PBEsol on HSE06 geometries predicts that Al on Hf's site next to N on O's site in HfO2 in Pca21 (charge +1, spin 1/2, on the O site with 3 Hf at a mean 2.10 Å, about C1 symmetry, nucleus: N with 1 O at 1.41 Å, 1 Al at 1.93 Å and 1 Hf at 2.34 Å, part of the defect and with the most spin) (remark: the electron may be partly the host's own) has an isotropic part of the nitrogen-14 hyperfine tensor of 21.9 MHz, a ¹⁴N anisotropic hyperfine constant b (A∥ = a + 2b) of 38.3 MHz, a C$_{Q}$(¹⁴N) of -6.23 MHz and a spin density integrated over the atom's Voronoi cell of 0.748 electrons.
transition-state theory on HSE06-D3(BJ)//r2SCAN+rVV10 gives the reaction O-SiH3* + MeOH → O-SiH2(OMe)* + H2 (co-reactant's ligand exchange; following O-H* + SiH3(NiPr2) → O-SiH3* + HNiPr2; the grafted Si is bonded to one O of the surface) on low-cristobalite SiO$_{2}$(101) carrying 4.9 single (Q³) SiOH groups per 100 Å² (simulation box cross-sectional area: 1.63 nm2) (remark: r2SCAN+rVV10 missed its lab check on barriers; a higher saddle may lie on the way) a common logarithm of the rate coefficient in s⁻¹ for reaction from the adsorbed state at T = 300 °C of -1.1 and a common logarithm of the rate coefficient in s⁻¹ for reaction from the adsorbed state at T = 400 °C of 0.5.